Compound; Symmetry; System; Method; Result; experiment
K4NiAu6Ge2; R-3m; -; DFT (PBE); "lattice parameter a 6.644 Å; lattice parameter c 26.90 Å"; -
rhombohedral Ge₇Si₃; R3m; at 1 GPa; DFT (PBE); "lattice parameter a 3.985 Å; lattice parameter c 48.75 Å; density ρ 4.404 g/cm3; mean NN distance 2.420 Å; shortest bond length from Ge to its first coordination sphere 2.416 Å; maximum first-shell Ge–neighbour separation r_max 2.480 Å"; -
trigonal Pt₄SSe₄Te₃; P3m1; -0.75% biaxial strain in the (0001) plane; PBE+D3(BJ); "lattice parameter a 3.831 Å; lattice parameter c 19.61 Å; density ρ 10.06 g/cm3; mean NN distance 2.571 Å; shortest bond length from Te to its first coordination sphere 2.631 Å; maximum first-shell Te–neighbour separation r_max 2.662 Å"; -
tetragonal InSc₄N₅; I4/mmm; +3% uniaxial strain along [110]; DFT (PBEsol); "lattice parameter a 3.223 Å; lattice parameter c 22.50 Å; density ρ 5.184 g/cm3; mean NN distance 2.209 Å; shortest bond length from Sc to its first coordination sphere 2.184 Å; maximum first-shell Sc–neighbour separation r_max 2.320 Å"; -
VS2; -; sheet; DFT (PBEsol); "lattice parameter a 3.123 Å; mean NN distance 2.334 Å; thickness between the outermost atoms 2.965 Å; shortest bond length from S to its first coordination sphere 2.334 Å; maximum first-shell S–neighbour separation r_max 2.334 Å"; -
rhombohedral Ta₂LiRbO₆; R32; -; DFT (PBEsol); "lattice parameter a 5.570 Å; lattice parameter c 13.82 Å; density ρ 7.385 g/cm3; mean NN distance 2.106 Å"; -
rhombohedral CuNiCo₂; R3m; -; DFT (PBEsol); "lattice parameter a 2.459 Å; lattice parameter c 24.25 Å; density ρ 9.415 g/cm3; mean NN distance 2.427 Å; shortest bond length from Ni to its first coordination sphere 2.452 Å; maximum first-shell Ni–neighbour separation r_max 2.502 Å"; -
orthorhombic Ni₂Co₂As₃P; Pmm2; at 20 GPa; DFT (PBEsol); "lattice parameter a 3.414 Å; lattice constant b 4.774 Å; lattice parameter c 5.880 Å; density ρ 8.508 g/cm3; mean NN distance 2.263 Å"; -
tetragonal VZnAgO₄; P4₁22; -; PBE+U; "lattice parameter a 6.308 Å; lattice parameter c 8.423 Å"; -
orthorhombic PbPt₂ZrCa; Cmmm; at 2 GPa; DFT (PBEsol); "lattice parameter a 10.52 Å; lattice constant b 11.21 Å; lattice parameter c 3.450 Å; density ρ 11.90 g/cm3; mean NN distance 2.802 Å; mean distance d_avg of the 9 nearest atoms from the Pt site 2.883 Å"; -
trigonal Zn₂SSe; P3m1; -1% uniaxial strain along [0001]; DFT (PBEsol); "lattice parameter a 3.895 Å; lattice parameter c 18.90 Å; density ρ 4.850 g/cm3; mean NN distance 2.357 Å; shortest bond length from S to its first coordination sphere 2.308 Å; maximum first-shell S–neighbour separation r_max 2.357 Å"; -
cubic CdS; F4̄3m; -; DFT (PBE); "lattice parameter a 5.932 Å; density ρ 4.597 g/cm3; mean NN distance 2.569 Å"; a = 5.835 Å (zincblende), density 4.82 g/cm³ (cubic)
hexagonal LiNaS₂; P6₃/mmc; +0.8% uniaxial strain along [1-100]; DFT (PBEsol); "lattice parameter a 4.153 Å; lattice parameter c 10.31 Å; density ρ 2.040 g/cm3; mean NN distance 2.425 Å; shortest bond length from Li to its first coordination sphere 2.612 Å; maximum first-shell Li–neighbour separation r_max 2.629 Å"; -
monoclinic ReMoS₂Se₂; Cm; +2% biaxial strain in the (100) plane; PBE+D3(BJ); "lattice parameter a 12.26 Å; lattice constant b 3.229 Å; lattice parameter c 5.739 Å; density ρ 7.467 g/cm3; mean NN distance 2.428 Å; shortest bond length from Se to its first coordination sphere 2.532 Å"; -
tetragonal Zn₂Na₂SiSe; P4mm; +1.5% biaxial strain in the (001) plane; DFT (PBEsol); "lattice parameter a 4.222 Å; lattice parameter c 6.998 Å; density ρ 3.777 g/cm3; mean NN distance 2.683 Å; shortest bond length from Se to its first coordination sphere 2.782 Å; maximum first-shell Se–neighbour separation r_max 3.084 Å"; -
rhombohedral Al₂Ga₂AsSb₃; R3m; -0.75% uniaxial strain along [0001]; r2SCAN meta-GGA; "lattice parameter a 4.272 Å; lattice parameter c 41.55 Å; density ρ 4.806 g/cm3; mean NN distance 2.579 Å; shortest bond length from Al to its first coordination sphere 2.563 Å; maximum first-shell Al–neighbour separation r_max 2.663 Å"; -